DFT results

BiZnO3 (R3, No. 146) / r2SCAN / gap slope with pressure 1.4 meV/GPa / theoretical gap slope with log volume -0.18 eV / theoretical least direct gap slope with log volume -2.55 eV / hydrostatic bulk modulus 129 GPa
Y2Ni5Zn5 (Pmmm, No. 47) / r2SCAN / absorption of a small sphere in water (400 to 700 nm) 20 μm²/μm³ / absorption of a small sphere in water (700 to 1350 nm) 4.6 μm²/μm³
MgMn5FeO12 (P1) / r2SCAN+U+rVV10 / magnetisation 0.63 T
SrAg4Si2 (Cmmm, No. 65) / r2SCAN / interband ε2 (3 eV) 7.3 / interband ε2 (5 eV) 6.1
Fe3Co (Immm, No. 71) / r2SCAN / shear modulus 101 GPa / Young's modulus 259 GPa / Poisson ratio 0.28 / density 8.17 g/cm³ / hydrostatic bulk modulus 192 GPa / universal anisotropy index 0.50
Ni20Zn3P6 (Fm-3m) / r2SCAN / energy of formation -0.40 eV per atom
BaRh12Si6 (R-3m, No. 166) / r2SCAN / mean Bader basin volume (Ba) 24.9 Å³ / mean Bader basin volume (Rh) 17.4 Å³ / mean Bader basin volume (Si) 9.7 Å³
Cs2U3HfO12 (R-3m, No. 166) / r2SCAN shifted to the HSE06 gap / refractive index at long wavelengths 1.97 / electronic permittivity 3.87 / refractive index at 589 nm 2.02 / birefringence at long wavelengths 0.000 / birefringence at 589 nm 0.011 / Abbe number 23
Nb2Mn3Ge (R-3m) / r2SCAN / net moment 0.00 μB per atom
SrEuCmNbO6 (P-1) / r2SCAN / mean Bader charge (Sr) 1.61 e / mean Bader charge (Eu) 1.65 e / mean Bader charge (Cm) 2.05 e / mean Bader charge (Nb) 2.82 e / mean Bader charge (O) -1.36 e
Nb2PdSn (P4/mmm) / r2SCAN (remark: elastically unstable) / elastic constant (C11) 185 GPa / elastic constant (C12) 196 GPa / elastic constant (C13) 133 GPa / elastic constant (C33) 252 GPa / elastic constant (C44) 79.5 GPa / elastic constant (C66) 64.6 GPa
Ba3MnSn2O9 (P-3m1, No. 164) / HSE06 / theoretical least direct gap 2.37 eV / theoretical band gap with spin-orbit coupling 2.13 eV